La3ThW6O24 (No. 1) / HSE06 / ΔHf -2.68 eV atom⁻¹
kesterite Ag2ZnSiS4 / r²SCAN+rVV10 / mass per unit volume 4.44 g/cm^3 / energy above the lowest-energy combination of other phases -13 meV/atom / cohesion energy 3.75 eV atom⁻¹ [expt.: Ag2ZnSiS4 (monoclinic, Pc): density 4.366 g/cm³ (calculated from X-ray cell)]
Ta4GeC3 (No. 166), (01-18) surface / r2SCAN / surface formation energy 1.51 J m⁻²
W / r2SCAN / ΔHf 0.00 eV atom⁻¹
Ba7Fe8CrAs16O44 (No. 6) / r²SCAN+U / ΔHf -1.92 eV atom⁻¹
SiSe2 (No. 14) / an optimally tuned hybrid (PBE-based) / tuned short-range exact-exchange admixture 39.5 % / mean-square spread of the Wannier orbital chosen for optimal tuning 2.16 Å²
yuanjiangite (AuSn), (10-10) surface / RPBE (remark: relaxed again to a volume 9% larger than its try's) / ΔE_O (RPBE) 0.91 eV / OOH adsorption energy using the revised PBE functional of Hammer, Hansen and Nørskov 3.44 eV / O adsorption energy minus OOH adsorption energy (RPBE) -2.53 eV
SrHfN2 (P4/nmm) / r2SCAN / magnetization M 0.00 Bohr magnetons per atom
RbNa2Th6Mg8P8N6H (No. 139) / HSE06 / theoretical band-gap energy 1.91 eV
AgCuU2V2O12 (P21/c) / r2SCAN / ΔHf -2.48 eV atom⁻¹
Tl11AuPa4F32 (No. 1) / PBE0 / theoretical band-gap energy 4.77 eV
Co3NiSi4 (Pm) / r2SCAN / mass per unit volume 6.26 g/cm^3 / energy above the lowest-energy combination of other phases 42 meV/atom / cohesion energy 5.12 eV atom⁻¹ / DOS at the Fermi level 0.22 per eV per atom
La4PdGa12 (No. 229), (3 2 1) surface / r2SCAN / surface formation energy 0.97 J m⁻²
Ti2GeSi3 (No. 51), (0 0 1) surface / RPBE (remark: on (001), next to Ge and Ti) / dissociative adsorption barrier of gas-phase H2 (RPBE) 1.03 eV / H2 dissociation TS energy (RPBE) 1.03 eV / dissociative chemisorption energy of H2 with fragments on neighbouring sites at the RPBE level 0.93 eV
Cu3O2(O2) (No. 2) / r²SCAN+U+rVV10 / mass per unit volume 5.70 g/cm^3
Al8As6S3 (No. 36) / HSE06 / theoretical smallest direct gap 2.79 eV / theoretical band gap with SOC 2.75 eV
MgSn2O5 (No. 63), ion: Cu, by: interstitial, directions: 1 / HSE06 (on a learned potential's structures, which DFT didn't relax again where its forces were small, with any size correction from that potential's own relaxations, and in HSE06's lattice) / copper interstitial migration energy along the most favorable pathway (HSE06) 1.34 eV
Hf2Zr3Ge5 (I4/mmm) / r2SCAN / mass per unit volume 8.16 g/cm^3 / energy above the lowest-energy combination of other phases 26 meV/atom / cohesion energy 5.70 eV atom⁻¹ / DOS at the Fermi level 0.21 per eV per atom
Hf2WSi2 (No. 127), (2 2 1) surface / r2SCAN / surface formation energy 2.43 J m⁻²
SnSiF6 (No. 15) / r²SCAN+rVV10 / mass per unit volume 4.42 g/cm^3 / energy above the lowest-energy combination of other phases -47 meV/atom / cohesion energy 4.79 eV atom⁻¹
Ca4MgTeSe4 (No. 87) / r²SCAN+rVV10 / bulk elastic modulus 52 GPa
clinoenstatite (MgSiO3) (P21/c) / r2SCAN / mass per unit volume 3.21 g/cm^3 / cohesion energy 6.05 eV atom⁻¹ [expt.: density 3.2 g/cm³ (clinoenstatite)]
NaCaIr2O6 (No. 59), (0 0 1) surface / r2SCAN / surface formation energy 0.71 J m⁻²
CoZnB (No. 63), (1 5 0) surface / r2SCAN / work function φ 4.84 eV
Sr2ZnSnN2 (No. 99) / r2SCAN / mass per unit volume 5.51 g/cm^3 / energy above the lowest-energy combination of other phases 43 meV/atom / cohesion energy 3.58 eV atom⁻¹ / DOS at the Fermi level 0.18 per eV per atom
CaGe2O5 (No. 15) / HSE06 / theoretical smallest direct gap 4.35 eV
Y8Rh3Pd21 (No. 123) / r2SCAN / V/N 17.1 Å3/atom
Zn2GaF7 (No. 2) / r2SCAN / mass per unit volume 4.88 g/cm^3 / cohesion energy 3.89 eV atom⁻¹
ScTi5N4 (No. 12) / RPBE / ΔE_H (RPBE) -0.77 eV
RbCuZnS2 (No. 119) / r²SCAN+rVV10 / mass per unit volume 4.51 g/cm^3 / energy above the lowest-energy combination of other phases 11 meV/atom / cohesion energy 3.48 eV atom⁻¹ [expt.: RbCuZnS2 (tetragonal): density 4.34 g/cm³ (calculated from X-ray cell)]
Sc3Ru2Si3 (No. 63) / r2SCAN / mass per unit volume 5.20 g/cm^3 / energy above the lowest-energy combination of other phases 3 meV/atom / cohesion energy 5.78 eV atom⁻¹ / DOS at the Fermi level 0.36 per eV per atom
Th3ZrO8 (No. 221) / r2SCAN / bulk elastic modulus 209 GPa